| Crystal | Space group | System | Theory | Result | measured |
|---|---|---|---|---|---|
| ordered Ta0.625Nb0.375C | R3m | - | DFT-PBE | length of lattice vector a 3.168 Å; unit-cell parameter c 62.08 Å; density 11.81 g cm⁻³; mean nearest-neighbour distance 2.235 Å; minimum first-shell distance around Ta 2.226 Å; longest Ta–neighbour distance in the first coordination sphere 2.245 Å | - |
| zirconium titanium nickel silicide (Zr2TiNiSi4) | Pm | -2% axial strain in the [010] direction | DFT-PBE | length of lattice vector a 5.222 Å; length of lattice vector b 3.683 Å; unit-cell parameter c 6.502 Å; density 5.363 g cm⁻³; mean nearest-neighbour distance 2.498 Å; minimum first-shell distance around Zr 2.682 Å | - |
| copper tantalum niobium sulfide (Cu2TaNbS6) | Pmc21 | - | DFT-PBE | length of lattice vector a 3.519 Å; length of lattice vector b 11.98 Å; unit-cell parameter c 9.622 Å; density 4.857 g cm⁻³; mean nearest-neighbour distance 2.292 Å; minimum first-shell distance around Ta 2.297 Å | - |
| cubic perovskite BaBiO3 | - | - | DFT-PBE | length of lattice vector a 4.421 Å; density 7.576 g cm⁻³; mean nearest-neighbour distance 2.394 Å | BaBiO3 (orthorhombic): density 7.88 g/cm³ |
| SiMo4Ge7 | Pm | +3% biaxial strain in the (001) plane | DFT-r2SCAN | length of lattice vector a 6.510 Å; length of lattice vector b 3.543 Å; unit-cell parameter c 8.446 Å; density 7.845 g cm⁻³; mean nearest-neighbour distance 2.610 Å; minimum first-shell distance around Mo 2.543 Å | - |
| titanium vanadium oxide (Ti3VO8) | Cm | biaxially strained by +2% in the (001) plane | DFT-PBEsol | length of lattice vector a 12.33 Å; length of lattice vector b 3.788 Å; unit-cell parameter c 6.416 Å; density 3.744 g cm⁻³; mean nearest-neighbour distance 1.851 Å; minimum first-shell distance around V 1.795 Å | - |
| ordered In0.5Ga0.5Sb | P3m1 | - | DFT-PBEsol | length of lattice vector a 4.454 Å; unit-cell parameter c 7.351 Å; density 5.628 g cm⁻³; mean nearest-neighbour distance 2.698 Å; minimum first-shell distance around Sb 2.658 Å; longest Sb–neighbour distance in the first coordination sphere 2.822 Å | - |
| yttrium iron cobalt boride (Y2FeCo3B4) | C222 | +2.4% axial strain in the [001] direction | DFT-PBEsol | length of lattice vector a 5.001 Å; length of lattice vector b 9.119 Å; unit-cell parameter c 5.137 Å; density 6.432 g cm⁻³; mean nearest-neighbour distance 2.157 Å; minimum first-shell distance around B 1.973 Å | - |
| titanium platinum silicide (Ti3PtSi4) | Pm | biaxially strained by +1.5% in the (010) plane | DFT-PBE | length of lattice vector a 5.031 Å; length of lattice vector b 3.684 Å; unit-cell parameter c 6.555 Å; density 6.167 g cm⁻³; mean nearest-neighbour distance 2.489 Å; minimum first-shell distance around Pt 2.467 Å | - |
| intermetallic LaGa2 | P6/mmm | biaxially strained by -0.75% in the (0001) plane | DFT-PBEsol | length of lattice vector a 4.263 Å; unit-cell parameter c 4.393 Å; density 6.684 g cm⁻³; mean nearest-neighbour distance 2.741 Å; minimum first-shell distance around La 3.299 Å; longest La–neighbour distance in the first coordination sphere 3.299 Å | unstrained LaGa2 (C32, P6/mmm): a = 4.33, c = 4.4 Å |
| ordered Ta0.5Nb0.5P | Imm2 | - | DFT-r2SCAN | length of lattice vector a 3.326 Å; length of lattice vector b 3.331 Å; unit-cell parameter c 34.32 Å; density 8.798 g cm⁻³; mean nearest-neighbour distance 2.532 Å; minimum first-shell distance around Nb 2.535 Å | - |
| intermetallic MnFeNi6 | P4/mmm | - | DFT-PBE | length of lattice vector a 5.028 Å; unit-cell parameter c 3.561 Å; density 8.540 g cm⁻³; mean nearest-neighbour distance 2.499 Å; minimum first-shell distance around Fe 2.503 Å; longest Fe–neighbour distance in the first coordination sphere 2.514 Å | - |